Relaxed structures from a DFT study of Hf on Al's site in Ga3AlP4 (P-43m)

They can include metastable forms and reference structures, such as a clean host or a free molecule. Learned potentials proposed many of the starting structures, and made any amorphous part.

A periodic cell (Al5Ga18HfP24, charge -3), relaxed in HSE06 with forces of up to 0.10 eV/Å left:
48
Lattice="-5.4595 -5.4595 5.4595 -5.4595 5.4595 5.4595 -5.4595 0 -10.9189" pbc="T T T"
Hf -5.481 0.01 -10.878
P -6.91 -1.419 -9.453
P -9.567 -1.356 -6.795
P -6.801 1.356 -6.838
Ga -8.167 -2.709 -5.455
Al -10.911 0.005 -5.453
Al -5.444 0.015 -5.47
Ga -8.169 2.722 -5.478
P -12.249 -1.371 -4.119
P -6.795 -1.323 -4.092
P -9.548 1.374 -4.097
P -9.451 -4.041 -4.002
Ga -13.59 0.009 -2.759
Ga -2.767 -0.008 -2.779
Ga -10.893 -2.702 -2.716
Ga -5.454 -2.701 -2.72
Ga -8.182 0.021 -2.732
Ga -10.915 2.703 -2.698
P -14.941 -1.361 -1.423
P -4.09 -1.355 -1.359
P -6.814 1.381 -1.365
P -9.543 4.101 -1.352
P -6.796 -4.065 -1.324
P -9.548 -1.313 -1.332
P -12.273 1.34 -1.329
Ga -8.182 -2.689 0.006
Al -10.909 0.009 0.044
Al -5.455 0.013 -0.018
Ga -8.184 2.74 0.006
P -9.57 -4.067 1.338
P -4.089 1.356 1.346
P -12.272 -1.363 1.38
P -6.813 -1.321 1.353
P -9.551 1.384 1.384
P -6.826 4.097 1.364
Ga -10.909 -2.705 2.737
Ga -5.45 -2.709 2.725
Ga -8.178 0.02 2.741
Ga -5.435 2.726 2.726
Ga -13.589 -0.01 2.785
Ga -2.765 0.027 2.764
P -6.897 -4.045 4.008
P -9.573 -1.316 4.104
P -6.81 1.373 4.105
Ga -8.193 -2.707 5.446
Al -10.928 0.013 5.484
Ga -8.207 2.701 5.475
P -9.561 1.342 6.849

A periodic cell (Al5Ga18HfP24, charge -2, net moment 3 μB), relaxed in HSE06 with forces of up to 0.13 eV/Å left:
48
Lattice="-5.4595 -5.4595 5.4595 -5.4595 5.4595 5.4595 -5.4595 0 -10.9189" pbc="T T T"
P -6.793 1.343 -6.848
Al -5.44 0.003 -5.477
Ga -8.154 2.688 -5.475
Ga -8.183 -2.701 -5.443
P -6.797 -1.327 -4.099
P -9.555 1.366 -4.095
P -9.501 -4.036 -4.042
Ga -2.747 0.029 -2.753
Ga -10.901 -2.699 -2.726
Ga -5.454 -2.703 -2.728
Ga -13.622 0.003 -2.748
Ga -8.188 0.007 -2.734
Ga -10.928 2.687 -2.689
P -4.083 -1.363 -1.368
P -6.82 1.378 -1.374
P -9.55 4.093 -1.372
P -6.807 -4.069 -1.342
P -9.559 -1.324 -1.341
P -12.296 1.341 -1.321
Ga -8.188 -2.693 -0.004
Al -10.926 -0.001 0.035
Al -5.457 0.001 -0.035
Ga -8.19 2.742 -0.003
P -9.569 -4.068 1.336
P -6.819 -1.326 1.338
P -4.086 1.344 1.321
P -12.296 -1.366 1.369
P -9.558 1.377 1.37
P -6.833 4.092 1.368
Ga -10.922 -2.705 2.723
Ga -5.474 -2.701 2.722
Ga -13.632 0.028 2.749
Ga -8.189 0.007 2.728
Ga -2.759 0.004 2.747
Ga -5.451 2.692 2.69
P -6.876 -4.034 4.035
P -4.003 4.002 4
P -4.115 -1.354 4.114
P -9.582 -1.327 4.095
P -6.826 1.365 4.094
Ga -8.197 -2.699 5.436
Al -10.941 0.002 5.476
Al -5.462 0.007 5.46
Ga -8.229 2.684 5.471
Hf -5.471 5.394 5.467
P -6.807 -1.355 6.804
P -9.587 1.34 6.847
P -6.928 3.988 6.926

A periodic cell (Al5Ga18HfP24, charge +1), relaxed in DD-RSH-CAM with forces of up to 0.23 eV/Å left:
48
Lattice="-5.4595 -5.4595 5.4595 -5.4595 5.4595 5.4595 -5.4595 0 -10.9189" pbc="T T T"
P -6.807 1.352 -6.828
Ga -8.14 -2.68 -5.477
Al -5.448 0.003 -5.463
Ga -8.152 2.692 -5.431
P -6.798 -1.342 -4.092
P -9.554 1.352 -4.096
P -9.467 -4.003 -4.006
Ga -13.613 0.025 -2.762
Ga -2.776 -0.022 -2.778
Ga -10.934 -2.677 -2.685
Ga -8.184 -0.002 -2.728
Ga -10.886 2.691 -2.69
Ga -5.464 2.728 -2.728
P -4.106 -1.361 -1.367
P -6.824 1.366 -1.37
P -9.551 4.096 -1.354
P -6.809 -4.082 -1.348
P -9.549 -1.338 -1.341
P -12.279 1.35 -1.343
Ga -8.19 -2.727 -0.002
Al -10.912 0.005 0.021
Al -5.469 0.004 -0.023
Ga -8.19 2.718 -0.003
P -9.57 -4.082 1.345
P -6.831 -1.338 1.339
P -4.103 1.351 1.34
P -12.275 -1.361 1.364
P -9.555 1.365 1.367
P -6.83 4.095 1.351
Ga -5.445 -2.677 2.681
Ga -8.196 -0.002 2.726
Ga -10.916 2.726 2.724
Ga -5.494 2.693 2.687
Ga -13.603 -0.021 2.775
Ga -2.769 0.024 2.76
P -6.911 -4.004 4.003
P -4.026 4.012 4.022
P -4.107 -1.359 4.107
P -9.582 -1.342 4.09
P -6.824 1.351 4.093
Ga -8.229 2.69 5.426
Hf -5.465 -5.441 5.464
Ga -8.239 -2.681 5.473
Al -10.931 0.003 5.463
Al -5.46 0.009 5.458
P -6.814 -1.357 6.81
P -9.573 1.351 6.827
P -6.902 4.005 6.901

A periodic cell (Al5Ga18HfP24, net moment 1 μB), relaxed in DD-RSH-CAM:
48
Lattice="-5.4595 -5.4595 5.4595 -5.4595 5.4595 5.4595 -5.4595 0 -10.9189" pbc="T T T"
P -6.782 1.339 -6.845
Ga -8.147 -2.675 -5.468
Al -5.429 0.005 -5.475
Ga -8.153 2.676 -5.468
P -6.784 -1.329 -4.101
P -9.551 1.346 -4.1
P -9.478 -3.994 -4.032
Ga -2.746 -0.008 -2.754
Ga -10.915 -2.676 -2.704
Ga -8.182 0 -2.733
Ga -10.911 2.68 -2.7
P -6.818 -4.084 -1.359
P -4.088 -1.372 -1.367
P -6.817 1.37 -1.374
P -9.55 4.088 -1.372
P -9.554 -1.327 -1.337
P -12.287 1.34 -1.332
Ga -8.187 -2.719 -0.007
Al -10.922 0.003 0.026
Al -5.454 0.003 -0.038
Ga -8.187 2.726 -0.007
P -9.556 -4.084 1.347
P -6.82 -1.328 1.324
P -4.088 1.341 1.318
P -12.286 -1.373 1.354
P -9.557 1.37 1.361
P -6.824 4.088 1.359
Ga -10.921 -2.725 2.722
Ga -5.457 -2.676 2.689
Ga -13.628 -0.008 2.74
Ga -8.192 0 2.719
Ga -2.736 0.007 2.727
Ga -10.913 2.734 2.724
Ga -5.462 2.68 2.687
P -6.894 -3.994 4.017
P -4.036 3.995 4.03
P -9.59 -1.328 4.088
P -4.095 -1.342 4.094
P -6.823 1.346 4.087
Hf -5.459 -5.448 5.456
Ga -8.227 -2.675 5.451
Al -10.945 0.005 5.464
Al -5.457 0.004 5.453
Ga -8.222 2.676 5.455
P -6.819 -1.343 6.811
P -9.59 1.337 6.833
P -6.881 3.992 6.879
Ga -8.177 0.007 8.178

A periodic cell (Al5Ga18HfP24, charge -1, net moment 2 μB), relaxed in DD-RSH-CAM with forces of up to 0.19 eV/Å left:
48
Lattice="-5.4595 -5.4595 5.4595 -5.4595 5.4595 5.4595 -5.4595 0 -10.9189" pbc="T T T"
P -6.805 1.344 -6.841
Ga -8.161 -2.7 -5.457
Al -5.446 0.003 -5.483
Ga -8.166 2.701 -5.477
P -6.793 -1.332 -4.1
P -9.558 1.365 -4.101
P -9.463 -4.014 -4.004
Ga -13.61 -0.004 -2.76
Ga -2.766 -0.001 -2.776
Ga -10.908 -2.693 -2.706
Ga -5.46 -2.722 -2.727
Ga -8.191 0.006 -2.739
Ga -10.927 2.695 -2.701
P -4.094 -1.365 -1.371
P -6.821 1.365 -1.374
P -9.547 4.088 -1.363
P -6.805 -4.083 -1.333
P -9.557 -1.321 -1.334
P -12.283 1.336 -1.333
Ga -8.191 -2.712 -0.002
Al -10.925 0.003 0.035
Al -5.456 0.004 -0.032
Ga -8.191 2.723 -0.002
P -9.577 -4.085 1.33
P -6.822 -1.327 1.334
P -4.097 1.342 1.333
P -12.285 -1.37 1.371
P -1.448 -1.441 1.448
P -9.56 1.367 1.374
P -6.835 4.086 1.359
Ga -10.92 -2.724 2.726
Ga -5.465 -2.697 2.702
Ga -8.187 0.006 2.735
Ga -5.449 2.703 2.703
Ga -13.611 -0.001 2.769
Ga -2.769 0 2.755
P -6.915 -4.016 4
P -4.118 -1.363 4.118
P -9.589 -1.328 4.095
P -6.82 1.365 4.097
Ga -8.219 -2.698 5.446
Hf -5.468 -5.442 5.468
Al -10.937 0.002 5.481
Al -5.461 0.006 5.459
Ga -8.218 2.696 5.469
P -6.802 -1.366 6.797
P -9.575 1.34 6.837
P -9.481 -1.423 9.477

A periodic cell (Al5Ga18HfP24, charge -2, net moment 1 μB), relaxed in DD-RSH-CAM with forces of up to 0.20 eV/Å left:
48
Lattice="-5.4595 -5.4595 5.4595 -5.4595 5.4595 5.4595 -5.4595 0 -10.9189" pbc="T T T"
P -6.804 1.345 -6.848
Ga -8.158 -2.693 -5.462
Al -5.454 0.006 -5.488
Ga -8.165 2.705 -5.479
P -6.792 -1.331 -4.095
P -9.557 1.362 -4.104
P -4.126 1.374 -4.13
P -9.456 -4.019 -4.009
Ga -13.612 -0.01 -2.754
Ga -2.764 -0.004 -2.775
Ga -10.906 -2.689 -2.71
Ga -5.462 -2.732 -2.727
Ga -8.194 0.012 -2.74
Ga -10.921 2.699 -2.702
Ga -5.462 2.725 -2.73
P -4.099 -1.368 -1.373
P -6.821 1.363 -1.366
P -9.545 4.089 -1.359
P -6.802 -4.083 -1.326
P -9.554 -1.325 -1.332
P -12.281 1.335 -1.336
Ga -8.193 -2.723 0
Al -10.93 0 0.03
Al -5.452 0.002 -0.024
Ga -8.193 2.713 -0.001
P -6.826 -1.329 1.334
P -4.094 1.345 1.332
P -12.281 -1.376 1.372
P -1.449 -1.44 1.446
P -9.565 1.365 1.372
P -6.836 4.084 1.354
Ga -5.46 -2.692 2.701
Ga -8.185 0.013 2.736
Ga -2.766 -0.002 2.748
Ga -5.448 2.711 2.704
Ga -13.609 -0.004 2.766
P -6.914 -4.019 3.997
P -4.116 -1.353 4.116
P -9.593 -1.326 4.091
P -6.817 1.363 4.096
Ga -8.218 -2.689 5.443
Hf -5.478 -5.437 5.476
Al -10.931 0.004 5.486
Al -5.461 0.001 5.458
Ga -8.219 2.696 5.465
P -6.804 -1.36 6.799
P -9.572 1.337 6.84
P -9.49 -1.408 9.49

A periodic cell (Al5Ga18HfP24, charge -3), relaxed in DD-RSH-CAM:
48
Lattice="-5.4595 -5.4595 5.4595 -5.4595 5.4595 5.4595 -5.4595 0 -10.9189" pbc="T T T"
Hf -5.487 0.014 -10.87
P -6.911 -1.42 -9.453
P -9.569 -1.352 -6.791
P -6.798 1.353 -6.835
Ga -8.165 -2.71 -5.458
Al -10.91 0.007 -5.453
Al -5.443 0.015 -5.469
Ga -8.172 2.724 -5.481
P -12.245 -1.368 -4.123
P -6.794 -1.321 -4.097
P -9.551 1.375 -4.102
P -9.451 -4.045 -4.006
Ga -13.589 0.008 -2.758
Ga -2.768 -0.009 -2.781
Ga -10.894 -2.705 -2.718
Ga -5.454 -2.7 -2.721
Ga -8.184 0.02 -2.733
Ga -10.913 2.702 -2.698
P -14.948 -1.351 -1.417
P -4.092 -1.353 -1.355
P -6.813 1.38 -1.362
P -9.546 4.105 -1.351
P -6.792 -4.066 -1.32
P -9.553 -1.312 -1.332
P -12.269 1.334 -1.325
Ga -8.182 -2.688 0.006
Al -10.908 0.007 0.046
Al -5.458 0.012 -0.02
Ga -8.184 2.741 0.007
P -9.574 -4.067 1.335
P -4.093 1.353 1.341
P -12.272 -1.363 1.374
P -6.809 -1.32 1.352
P -9.553 1.382 1.383
P -6.82 4.099 1.363
Ga -10.909 -2.704 2.738
Ga -5.447 -2.709 2.726
Ga -8.175 0.021 2.743
Ga -5.432 2.728 2.726
Ga -13.587 -0.01 2.786
Ga -2.766 0.029 2.763
P -6.894 -4.049 4.008
P -9.573 -1.316 4.107
P -6.804 1.375 4.109
Ga -8.191 -2.709 5.447
Al -10.927 0.011 5.482
Ga -8.208 2.698 5.474
P -9.565 1.336 6.848

A periodic cell (Al5Ga18HfP24, charge -2, net moment 1 μB), relaxed in DD-RSH-CAM:
48
Lattice="-5.4595 -5.4595 5.4595 -5.4595 5.4595 5.4595 -5.4595 0 -10.9189" pbc="T T T"
P -6.79 1.34 -6.847
Al -5.44 0.003 -5.478
Ga -8.157 2.688 -5.477
Ga -8.183 -2.701 -5.445
P -6.793 -1.327 -4.104
P -9.56 1.364 -4.1
P -9.506 -4.037 -4.048
Ga -2.745 0.03 -2.752
Ga -10.901 -2.699 -2.726
Ga -5.455 -2.704 -2.726
Ga -13.622 0.003 -2.746
Ga -8.19 0.005 -2.737
Ga -10.929 2.687 -2.689
P -4.083 -1.361 -1.366
P -6.819 1.375 -1.374
P -9.551 4.096 -1.37
P -6.805 -4.074 -1.338
P -9.565 -1.321 -1.338
P -12.292 1.336 -1.316
Ga -8.188 -2.692 -0.004
Al -10.925 -0.001 0.039
Al -5.457 0.002 -0.039
Ga -8.19 2.741 -0.003
P -9.571 -4.073 1.332
P -6.813 -1.322 1.334
P -4.09 1.34 1.317
P -12.296 -1.363 1.366
P -9.559 1.375 1.37
P -6.831 4.096 1.367
Ga -10.922 -2.706 2.721
Ga -5.473 -2.7 2.722
Ga -13.634 0.029 2.748
Ga -8.187 0.005 2.731
Ga -2.759 0.004 2.745
Ga -5.45 2.692 2.691
P -6.87 -4.035 4.04
P -4.009 4.008 4.005
P -9.587 -1.326 4.1
P -4.118 -1.349 4.118
P -6.821 1.364 4.098
Ga -8.197 -2.7 5.437
Al -10.942 0.001 5.477
Al -5.462 0.008 5.46
Ga -8.227 2.684 5.472
Hf -5.471 5.395 5.468
P -6.803 -1.352 6.8
P -9.591 1.336 6.845
P -6.921 3.993 6.922
